First-principles data

Calculations on V2CAs2 (space group R-3m) (-1.5% biaxial strain in the (0001) plane) with rev-vdW-DF2 yield a cell volume per atom of 14 Å3/atom.